Simulation summary

formula	space group	functional	result	experiment
FeOCl	Pmmn	r²SCAN+rVV10	energy of formation -1.5 eV per atom	formation enthalpy = -97.65 kcal/mol (298 K)
KCu2Se2	I4/mmm	r²SCAN+rVV10	net moment 0.0 μB per atom	-
K₂PbO₂	Cm, monoclinic	HSE06+D3	calculated least direct gap 3.49 eV; density 5.02 g/cm³	-
Zr₂Te₃I	P2₁/m, monoclinic	r²SCAN+rVV10	volume 32 Å³ per atom	-
GdPdIn	P-62m	r2SCAN	net moment 2.5 μB per atom	-
PbSe	I4/mcm, tetragonal	PBE	density 8.50 g/cm³; energy above competing phases 206 meV/atom; cohesive energy 3.14 eV/atom; states at Fermi level 0.15 per eV per atom	PbSe (Fm-3m): density = 8.1 g/cm³ (300 K), cohesive energy = 523 kJ/mol (heats of formation)
Mg2SiS4	Pnma	r2SCAN	net moment 0.0 μB per atom	-
NdVO₄	I4₁/amd, tetragonal	PET-OMat corrected by r²SCAN, by classical dynamics at 300 K	linear thermal expansion at 300 K in dynamics under a potential corrected by DFT 4.9 10⁻⁶/K	-
Bi₂ZnTiO₆	Amm2, orthorhombic	HSE06+D3	volume 13 Å³ per atom	-
Bi₂O₂S	Pnnm, orthorhombic	HSE06	calculated band gap 1.6 eV	-
Li₅Ti₄F₁₈	R3̄, rhombohedral	r2SCAN	volume 15 Å³ per atom	-
Pd₄Ga	I4/m, tetragonal	PBE	bulk modulus 162 GPa	-
BiAlTeO₆	P312, trigonal	r2SCAN	density 6.81 g/cm³; energy above competing phases -12 meV/atom; cohesive energy 4.63 eV/atom	-
CePt₄Al₄	P6₃/mmc, hexagonal	r2SCAN	volume 18 Å³ per atom	-
Al₂Te₃	Cc, monoclinic	r²SCAN+rVV10	volume 32 Å³ per atom	-
Zr3Pt4Ge4	Immm	r2SCAN	net moment 0.0 μB per atom	-
Ba₂Sb	I4/mmm, tetragonal	PBE	volume 50 Å³ per atom	-
Li3TaS4	Pmn21	PBE	energy of formation -1.2 eV per atom	-
Ba₃Nb₂Tc₂O₁₂	P4/mmm, tetragonal	r2SCAN	largest atomic moment 1.46 μB; magnetisation 0.00 T; lead of parallel spins over the best other order -417 meV per magnetic atom	-
CsAuBi	Imma, orthorhombic	r²SCAN+rVV10	energy of formation -0.4 eV per atom	-
rutile MnF₂	-	r²SCAN+U, by a search for non-collinear orders	net moment with spins free to turn 0.00 μB per formula unit	-
RbAlTiO₄	P2₁/m, monoclinic	r²SCAN+rVV10	density 3.88 g/cm³; cohesive energy 6.03 eV/atom	-
ordered Na₀.₂₅Li₀.₇₅Cl	Pm3̄m, cubic	PBE	energy of formation -1.8 eV per atom	-
CsCo₂ClF₅	Ima2, orthorhombic	a test of r²SCAN's magnetic order (no splitting calculated)	mean altermagnetic splitting in HSE06 0.000 eV	-